Compound	Theory	Shortest Ru-Ru distance [Å]
(11-27)[1-100] symmetrical tilt boundary in hexagonal close-packed ruthenium	DFT (r2SCAN)	2.37